platinum aluminum germanide (PtAlGe) (space group F-43m) by r²SCAN → interband ε2 at 0.5 eV 4.2, interband ε2 at 0.75 eV 19, interband ε2 at 1 eV 19, interband ε2 at 1.25 eV 13, interband ε2 at 1.5 eV 11, interband ε2 at 2 eV 7.1
hafnium niobium telluride (HfNb2Te2) (space group I4/mmm) by r2SCAN+rVV10 → interband ε2 at 0.5 eV 35, interband ε2 at 0.75 eV 22, interband ε2 at 1 eV 19, interband ε2 at 1.25 eV 16, interband ε2 at 1.5 eV 15, interband ε2 at 2 eV 14
Zr-Zn-In compound Zr12Zn3In (space group P4/mmm) by r²SCAN → interband ε2 at 0.5 eV 66, interband ε2 at 0.75 eV 62, interband ε2 at 1 eV 52, interband ε2 at 1.25 eV 44, interband ε2 at 1.5 eV 35, interband ε2 at 2 eV 23
Hf-Pd-In compound HfPd6In5 (space group Cmmm) by r²SCAN → interband ε2 at 0.5 eV 79, interband ε2 at 0.75 eV 44, interband ε2 at 1 eV 36, interband ε2 at 1.25 eV 23, interband ε2 at 1.5 eV 22, interband ε2 at 2 eV 16
PdPtGe2 (space group P-3m1) by r²SCAN → interband ε2 at 3 eV 8.0, interband ε2 at 5 eV 7.6
yttrium bismuth arsenide (Y2BiAs) (space group P6_3/mmc) by r2SCAN+rVV10 → interband ε2 at 0.5 eV 5.7, interband ε2 at 0.75 eV 13, interband ε2 at 1 eV 12, interband ε2 at 1.25 eV 8.1, interband ε2 at 1.5 eV 7.3, interband ε2 at 2 eV 10
Mo2NiB2 (space group Immm) by r²SCAN → interband ε2 at 3 eV 20, interband ε2 at 5 eV 12
lithium rhodium boride (Li2Rh3B2) (space group Pbam) by r²SCAN → interband ε2 at 0.5 eV 36, interband ε2 at 0.75 eV 24, interband ε2 at 1 eV 25, interband ε2 at 1.25 eV 19, interband ε2 at 1.5 eV 19, interband ε2 at 2 eV 17
tantalum niobium antimonide (Ta6Nb5Sb) (space group Immm) by r²SCAN → interband ε2 at 0.5 eV 141, interband ε2 at 0.75 eV 99, interband ε2 at 1 eV 64, interband ε2 at 1.25 eV 43, interband ε2 at 1.5 eV 25, interband ε2 at 2 eV 17
Mn-Cr-Ga compound Mn2CrGa (space group P4/mmm) by r²SCAN → interband ε2 at 3 eV 15, interband ε2 at 5 eV 8.7
Mg-Ir-Pd compound Mg2IrPd (space group P4/mmm) by r²SCAN → interband ε2 at 0.5 eV 20, interband ε2 at 0.75 eV 21, interband ε2 at 1 eV 23, interband ε2 at 1.25 eV 30, interband ε2 at 1.5 eV 27, interband ε2 at 2 eV 22
Ba-Pd-In compound BaPd2In3 (space group Cmcm) by r²SCAN → interband ε2 at 0.5 eV 65, interband ε2 at 0.75 eV 45, interband ε2 at 1 eV 24, interband ε2 at 1.25 eV 20, interband ε2 at 1.5 eV 20, interband ε2 at 2 eV 15